Computed values

[r2SCAN] intermetallic VMnNi₆ [P4/mmm]: size of the Mn NMR quadrupolar coupling CQ = 3.99 MHz, highest Mn NQR frequency = 1.20 MHz
[r2SCAN+rVV10] Ag₂GeSbTe₄ [P2/m]: size of the Sb NMR quadrupolar coupling CQ = 15.4 MHz, highest Sb NQR frequency = 4.25 MHz
[r2SCAN] AsC₂Sc₄Sn [P-6m2]: size of the As NMR quadrupolar coupling CQ = 144 MHz, highest As NQR frequency = 72.0 MHz
[r2SCAN] ZnGa2Al [P4/mmm]: size of the Ga NMR quadrupolar coupling CQ = 8.70 MHz, highest Ga NQR frequency = 4.51 MHz, main component Vzz of the EFG tensor at Al = -0.12 ×10²¹ V/m², EFG asymmetry parameter η at the Al site = 0.00, size of the Al NMR quadrupolar coupling CQ = 0.431 MHz, highest Al NQR frequency = 0.129 MHz
[r2SCAN] calcium manganese nickel arsenide Ca₂MnNi₄As₃ [P-4m2]: size of the Mn NMR quadrupolar coupling CQ = 17.4 MHz, highest Mn NQR frequency = 5.22 MHz
[r2SCAN] Ni3Sn-type InTi₃: size of the In NMR quadrupolar coupling CQ = 24.7 MHz, highest In NQR frequency = 4.11 MHz
[r2SCAN] sodium manganese arsenide Na₃MnAs₂ [Ibam]: size of the As NMR quadrupolar coupling CQ = 38.8 MHz, highest As NQR frequency = 20.0 MHz
[r2SCAN] Ca2MgSnN [P4/mmm]: size of the N NMR quadrupolar coupling CQ = 0.664 MHz, highest N NQR frequency = 0.498 MHz
[r2SCAN] barium palladium aluminum germanide Ba₂Pd₆AlGe [C2/m]: size of the Al NMR quadrupolar coupling CQ = 16.9 MHz, highest Al NQR frequency = 5.06 MHz, main component Vzz of the EFG tensor at Ge = -11.2 ×10²¹ V/m², EFG asymmetry parameter η at the Ge site = 0.18, size of the Ge NMR quadrupolar coupling CQ = 53.3 MHz, highest Ge NQR frequency = 8.86 MHz
[r2SCAN] HfZr2Ni2 [P4/mbm]: size of the Zr NMR quadrupolar coupling CQ = 12.7 MHz, highest Zr NQR frequency = 3.68 MHz, main component Vzz of the EFG tensor at Ni = 4.90 ×10²¹ V/m², EFG asymmetry parameter η at the Ni site = 0.47, size of the Ni NMR quadrupolar coupling CQ = 19.2 MHz, highest Ni NQR frequency = 9.94 MHz
[r2SCAN] lanthanum manganese iron germanide LaMnFeGe₂ [I-4m2]: size of the Ge NMR quadrupolar coupling CQ = 49.8 MHz, highest Ge NQR frequency = 8.26 MHz
[r2SCAN] ordered SrHf₀.₂₅Ti₀.₇₅O₃ [Cmmm]: size of the Hf NMR quadrupolar coupling CQ = 1739 MHz, highest Hf NQR frequency = 367 MHz
[r2SCAN] ordered TiNiPdIn₀.₅Al₀.₅ [P-4m2]: size of the Pd NMR quadrupolar coupling CQ = 26.4 MHz, highest Pd NQR frequency = 7.89 MHz, main component Vzz of the EFG tensor at In = 1.18 ×10²¹ V/m², EFG asymmetry parameter η at the In site = 0.00, size of the In NMR quadrupolar coupling CQ = 22.1 MHz, highest In NQR frequency = 3.68 MHz
[r2SCAN] Al₂CuIr₂MnV₂ [P-4m2]: size of the Cu NMR quadrupolar coupling CQ = 2.99 MHz, highest Cu NQR frequency = 1.49 MHz, main component Vzz of the EFG tensor at Al = 0.63 ×10²¹ V/m², EFG asymmetry parameter η at the Al site = 0.90, size of the Al NMR quadrupolar coupling CQ = 2.25 MHz, highest Al NQR frequency = 0.605 MHz
[r2SCAN+rVV10] KBa4As3O [I4/mcm]: size of the Ba NMR quadrupolar coupling CQ = 43.4 MHz, highest Ba NQR frequency = 25.1 MHz, main component Vzz of the EFG tensor at O = -0.43 ×10²¹ V/m², EFG asymmetry parameter η at the O site = 0.00, size of the O NMR quadrupolar coupling CQ = 0.269 MHz, highest O NQR frequency = 0.081 MHz
[r2SCAN] CeOS [P4/nmm]: size of the S NMR quadrupolar coupling CQ = 3.60 MHz, highest S NQR frequency = 1.80 MHz
[r2SCAN] gallium hafnium telluride GaHfTe [P4/nmm]: size of the Hf NMR quadrupolar coupling CQ = 171 MHz, highest Hf NQR frequency = 36.5 MHz, main component Vzz of the EFG tensor at Te = 7.47 ×10²¹ V/m², EFG asymmetry parameter η at the Te site = 0.00
[r2SCAN] SrCoN3 [C2/m]: size of the Co NMR quadrupolar coupling CQ = 91.0 MHz, highest Co NQR frequency = 18.8 MHz
[r2SCAN] strontium cobalt silver phosphide SrCoAgP [P4/nmm]: size of the Co NMR quadrupolar coupling CQ = 21.6 MHz, highest Co NQR frequency = 4.64 MHz, main component Vzz of the EFG tensor at Ag = 11.0 ×10²¹ V/m², EFG asymmetry parameter η at the Ag site = 0.00, main component Vzz of the EFG tensor at P = 0.10 ×10²¹ V/m², EFG asymmetry parameter η at the P site = 0.00
[r2SCAN] Ca5InGa2 [I4/mcm]: size of the Ga NMR quadrupolar coupling CQ = 29.4 MHz, highest Ga NQR frequency = 14.9 MHz
[r2SCAN] intermetallic MgPd₂In₆ [C2/m]: size of the Pd NMR quadrupolar coupling CQ = 31.4 MHz, highest Pd NQR frequency = 8.62 MHz
[r2SCAN+U] cobalt niobium oxide CoNbO₄ [C2/m]: size of the Nb NMR quadrupolar coupling CQ = 20.5 MHz, highest Nb NQR frequency = 3.40 MHz
[r2SCAN+U] KMnPuBr6 [P-31c]: size of the Mn NMR quadrupolar coupling CQ = 2.08 MHz, highest Mn NQR frequency = 0.598 MHz, main component Vzz of the EFG tensor at Br = -11.7 ×10²¹ V/m², EFG asymmetry parameter η at the Br site = 0.36, size of the Br NMR quadrupolar coupling CQ = 87.2 MHz, highest Br NQR frequency = 44.5 MHz
[r2SCAN] potassium lithium plutonium sulfide KLiPuS₃ [Cmcm]: size of the Li NMR quadrupolar coupling CQ = 0.052 MHz, highest Li NQR frequency = 0.029 MHz
[r2SCAN] intermetallic Ba₂Au₃ZnSn₄ [P-4m2]: size of the Zn NMR quadrupolar coupling CQ = 9.45 MHz, highest Zn NQR frequency = 2.84 MHz
[r2SCAN+rVV10] intermetallic Sr₆CuBi₂ [P-62m]: size of the Bi NMR quadrupolar coupling CQ = 7.00 MHz, highest Bi NQR frequency = 1.17 MHz
[r2SCAN] GeLi₄O₆Tc [C2]: size of the Tc NMR quadrupolar coupling CQ = 10.1 MHz, highest Tc NQR frequency = 1.69 MHz
[r2SCAN+rVV10] rubidium thallium magnesium bromide RbTlMgBr₆ [P312]: size of the Br NMR quadrupolar coupling CQ = 181 MHz, highest Br NQR frequency = 98.1 MHz
[r2SCAN+rVV10] CuZn2SnSe4 [I-42m]: size of the Zn NMR quadrupolar coupling CQ = 2.81 MHz, highest Zn NQR frequency = 0.844 MHz, main component Vzz of the EFG tensor at Sn = -2.48 ×10²¹ V/m², EFG asymmetry parameter η at the Sn site = 0.00, main component Vzz of the EFG tensor at Se = 10.5 ×10²¹ V/m², EFG asymmetry parameter η at the Se site = 0.77
[r2SCAN] ZrTi2Au6 [C2/m]: size of the Ti NMR quadrupolar coupling CQ = 9.27 MHz, highest Ti NQR frequency = 1.77 MHz
[r2SCAN] Th2Fe17H3 [R-3m]: size of the H NMR quadrupolar coupling CQ = 0.012 MHz, highest H NQR frequency = 0.012 MHz
[r2SCAN] BiCaO₆SbSr [P222]: size of the Sb NMR quadrupolar coupling CQ = 12.2 MHz, highest Sb NQR frequency = 3.42 MHz